Task: estimate the PBEsol ΔSCF on r2SCAN+rVV10 geometries result for an Al atom (bonded to 4 O of the surface) of the adsorbed product of the step O-H* + (O)2AlCl* → (O)3Al* + HCl (earlier: AlCl3 monomer binds at O-H and loses Cl as HCl, then the grafted group loses Cl as HCl to another O-H) on am-SiO$_2$ with a surface OH concentration of 4.1 per nm² (at a coverage of 0.69/nm²) (remark: not checked against measurements; one small patch, and a learned potential made the glass; the surface is metastable, as it has a lower form; the product may have lower forms).
Answer: Al 2p3/2 CLS relative to Al coordinated to 3 Cl in an isolated AlCl$_3$ molecule -1.46 eV

Task: estimate the HSE06 ΔSCF on r2SCAN+rVV10 geometries result for a Cl atom (bonded to Ga of the surface) of reacted SiH2Cl2 (split into ClH2Si (on O) and Cl (on Ga)) on amorphous InGaZnO4 with 6.9 OH per nm² (coverage 0.86 per nm²) (remark: not checked against measurements; one small patch, and a learned potential made the glass; the surface is metastable, as it has a lower form; other products may be lower).
Answer: Cl 2p3/2 binding energy shift relative to Cl bonded to Si in gas-phase SiH$_2$Cl$_2$ -2.89 eV

Task: estimate the rev-vdW-DF2 result for CCHCHCCHC* → CCHCHC* + CHC* on Co(0001) (remark: the saddle has no imaginary mode on a rigid slab; the barrier may be too low, as DFT didn't follow the whole path).
Answer: breaking C–C bond length in the transition state 2.04 angstrom, Bader charge on the adsorbate in the transition state (net) -1.66 e and ZPE correction to E$_a$,fwd -0.08 eV

Task: estimate the transition-state theory with Eckart tunneling on PBE0-D3(BJ)//ωB97X-D3(BJ) result for the gas-phase reaction AlH(CH$_3$)$_2$ + HCOOH → Al(HCOO)(CH$_3$)$_2$ + H$_2$ (remark: the same calculation in ωB97M-V missed its lab check on rates; in ωB97M-V at 300 °C it's limited by collisions, so only an upper bound; part of the path wasn't followed, so the barrier may be higher; overstated, as the saddle lies below the reactants).
Answer: base-10 logarithm of the limiting high-pressure rate constant k$_∞$ in cm³ molecule⁻¹ s⁻¹ at 100 °C -9.4, base-10 logarithm of the limiting high-pressure rate constant k$_∞$ in cm³ molecule⁻¹ s⁻¹ at 200 °C -9.3, base-10 logarithm of the limiting high-pressure rate constant k$_∞$ in cm³ molecule⁻¹ s⁻¹ at 300 °C -9.3 and base-10 logarithm of the limiting high-pressure rate constant k$_∞$ in cm³ molecule⁻¹ s⁻¹ at 400 °C -9.2

Q: What does r2SCAN+rVV10 give for a free-standing (100) film of 8 cation layers cut from tetragonal (P42/nmc) Hf0.5Zr0.5O2 (indexed on a 3.6 × 3.6 × 5.2 Å cell, Hf and Zr in alternate planes, with 1 H2O taken up on each face per 37 Å² cell) (remark: not checked against measurements; it may have no barrier to the lower form; sensitive to the arrangement of H; only metastable)?
A: The mean metal–ligand bond distance ⟨d⟩ in metal layer 1 numbered from the termination with the higher vacuum level is 2.082 angstrom, the mean metal–ligand bond distance ⟨d⟩ in metal layer 2 numbered from the termination with the higher vacuum level is 2.125 angstrom, the mean metal–ligand bond distance ⟨d⟩ in metal layer 3 numbered from the termination with the higher vacuum level is 2.178 angstrom, the mean metal–ligand bond distance ⟨d⟩ in metal layer 4 numbered from the termination with the higher vacuum level is 2.158 angstrom, the mean metal–ligand bond distance ⟨d⟩ in metal layer 5 numbered from the termination with the higher vacuum level is 2.166 angstrom and the mean metal–ligand bond distance ⟨d⟩ in metal layer 6 numbered from the termination with the higher vacuum level is 2.148 angstrom.

Task: estimate the PBEsol result for S replacing Si at the (114)[1$\bar{1}$0] STGB in C11b WSi$_2$ (0.82 nm² per solute atom) (remark: not checked against measurements).
Answer: Rice-Wang embrittlement energy per solute atom, signed negative for embrittlers and positive for cohesion enhancers, solute at its lowest-energy site on either fracture surface -1.72 eV

Task: estimate the r2SCAN ΔSCF on r2SCAN+rVV10 geometries result for a surface O atom (bonded to 3 Mo, and to Ru of the adsorbate; 0.1 Å above the adsorbate-free surface's top heavy atom) beside reacted tricarbonyl(1,3-cyclohexadiene)ruthenium (split into C8H8O2Ru (on Mo and O) and CO (on Mo)) on (110) surface of molybdenum with a 2×1 superstructure of oxygen in threefold hollows at half-monolayer coverage (at a coverage of 0.89/nm²) (remark: its lab check passed, but had no case like this; other products may be lower).
Answer: E$_B$(O 1s) (E$_F$ = 0, calibrated to one experimental line) 530.33 eV

Task: estimate the transition-state theory on r2SCAN+rVV10 result for the reaction SiMe2(nBu)(NMe2) → SiMe2(nBu)* + NMe2* (SiMe2(nBu)(NMe2) = butyl(dimethylamino)dimethylsilane) on amorphous HfO$_2$ film surface with an areal OH density of 6.7/nm² (at a gas pressure of 10 Pa, in a 1.19 nm² simulation cell) (remark: this method missed its lab check on sticking probabilities; a lower path may exist; crowded by its periodic images; one patch of a glass that a learned potential made; the product can fall back, so it assumes a further step that takes 1 s; with estimated vibrations).
Answer: base-10 logarithm of the per-site net rate in s⁻¹ at 150 °C, assuming no competing reactions -21.3, base-10 logarithm of the per-site net rate in s⁻¹ at 250 °C, assuming no competing reactions -20.5, base-10 logarithm of the per-site net rate in s⁻¹ at 350 °C, assuming no competing reactions -20.0 and base-10 logarithm of the per-site net rate in s⁻¹ at 450 °C, assuming no competing reactions -19.7

Task: estimate the HSE06 on r2SCAN+rVV10 geometries result for (Mg, Ti)-codoped GaN in the rocksalt structure (16.7% and 16.7% of cation sites, respectively) (σ = 0, single SQS configuration, Ga$_{32}$Mg$_8$Ti$_8$N$_{48}$) (remark: this method missed its lab check).
Answer: theoretical energy band gap (counting any defect levels) 2.57 eV

Task: estimate the ωB97M-V//ωB97X-D3(BJ) result for the gas-phase protolysis CoCp2 + HI → CoCpI + CpH (remark: this method missed its lab check on transition metals' reaction enthalpies).
Answer: enthalpy of reaction at 298 K -25.3 kJ/mol, molar Gibbs energy change on reaction at 100 °C and a pressure of 1 bar -44.7 kJ/mol, molar Gibbs energy change on reaction at 200 °C and a pressure of 1 bar -49.4 kJ/mol, molar Gibbs energy change on reaction at 300 °C and a pressure of 1 bar -53.7 kJ/mol and molar Gibbs energy change on reaction at 400 °C and a pressure of 1 bar -57.9 kJ/mol

Task: estimate the ωB97M-V without VV10//ωB97X-D3(BJ) result for gaseous InMe2Br (name: bromodimethylindium) (remark: not checked against measurements).
Answer: rotationally averaged electronic polarisability in the static limit 12.8 Å3

Q: What does rev-vdW-DF2 give for substitutional H on the N site (H_N) in freestanding monolayer h-BN (remark: depends on the cell's size; not checked against measurements)?
A: The formation energy when neutral (from H2 gas and N2 gas) is 5.98 eV.

Task: estimate the ωB97M-V//r2SCAN+rVV10 result for an inhibitor layer of trimethoxy(propyl)silane (bound by Si(nPr)(OMe)3 + H* → SiC5H13O2* + CH4O) on β-Si$_3$N$_4$(0001) surface with OH and NH densities of 6.0 and 6.0 nm⁻², respectively (simulation cell cross-section 1.50 nm²) (remark: r2SCAN+rVV10 missed its lab check on layers' densities and losses; the slab has a lower form; this layer may not form).
Answer: differential adsorption reaction energy per molecule, 0 → 0.7 molecules/nm² (negative = exothermic) -0.99 eV, differential adsorption reaction energy per molecule, 0.7 → 1.3 molecules/nm² (negative = exothermic) -0.95 eV, differential adsorption reaction energy per molecule, 1.3 → 2 molecules/nm² (negative = exothermic) -1.02 eV and differential adsorption reaction energy per molecule, 2 → 2.7 molecules/nm² (negative = exothermic) -0.03 eV

Q: What does transition-state theory on ωB97M-V//r2SCAN+rVV10 give for the reaction O-H* + MoO2Cl2 → O-MoOCl2(OH)* at a full inhibitor layer of butylphosphonic acid (bound by BuPO3H2 + OH* → PC4H10O3* + H2O; 4.7 per nm²), less one molecule per cell, on amorphous Ta2O5 with 4.7 OH per nm² (1.27 nm² cell, gas at 10 Pa) (remark: not checked against measurements; a surface atom is drawn up, over an unknown barrier; an unconfirmed saddle; one patch of a glass that a learned potential made; the reference layer relaxed to a lower form; the slab has a lower form; with estimated vibrations)?
A: The log10 of the rate constant from the adsorbed state in s⁻¹ at 400 °C is -7.0.

Q: What does harmonic transition-state theory on rev-vdW-DF2 give for the reaction cyclo[CH(O)CH2CH2CHCHCH2CH2CH]* + O* → cyclo[CCH2CH2CH(O)CHCH2CH2CH]* + OH* on Rh(111) (remark: this method missed its lab check on barriers)?
A: The log10 of the forward rate constant in s⁻¹ at 200 °C, per site at unit coverages is 3.7, the log10 of the forward rate constant in s⁻¹ at 300 °C, per site at unit coverages is 5.4, the log10 of the forward rate constant in s⁻¹ at 400 °C, per site at unit coverages is 6.6 and the base-10 logarithm of the per-site reverse rate constant in s⁻¹ at 300 °C and unit coverages is 2.9.

Task: estimate the HSE06 (partly with r2SCAN force constants) + T-matrix and Boltzmann transport result for P on Al's site in wurtzite AlN [P63mc] (charge +2, no free-carrier scattering, 1e20 defects/cm³, 300 K, relaxation-time approximation) (remark: the same calculation in r2SCAN missed its lab check on dopants that give free carriers; the defect's scattering is probably a little low).
Answer: frequency at which the cumulative κ$_L$ reaches 50% of its total 4.2 THz and phonon mean free path Λ corresponding to a normalized cumulative thermal conductivity of 50% 450 nm